compound, case, functional, remark, result
hydrogenated amorphous silicon carbonitride (SiCN:H) with 39% H (modelled as Si36N22C28H54), "reaction Si-C + H2S → Si-SH + H-C of one molecule with one Si-C bond, at one 1.89 Å bond picked for a low transition state and for a low product, with the attacked Si bonded to 1 H, 1 N and 2 C, and the leaving C to 1 H and 3 Si at angles of 90°, 110° and 146° to the bond, with the molecule beside it, before it reacts", r2SCAN+rVV10, the glass is a bond-switching model, Bader charge of the attacked Si 2.83 e; Bader charge of the leaving C -2.10 e; Bader charge of the molecule's S 0.06 e; Bader charge of the transferred H -0.02 e
low-k organosilicate glass (SiCOH) with a 2:3 CH3:Si ratio (Si27C18O45H54 supercell), "reaction Si-CH3 + HBr → Si-Br + CH4 of one molecule with one Si-CH3 bond, at one 1.85 Å bond picked for a low transition state, with the attacked Si bonded to 3 O and 1 C, and the leaving C to 3 H and 1 Si at angles of 110°, 111° and 112° to the bond, before the molecule comes", r2SCAN+rVV10, the glass is a bond-switching model, Bader charge of the attacked Si 3.15 e; Bader charge of the leaving C -0.74 e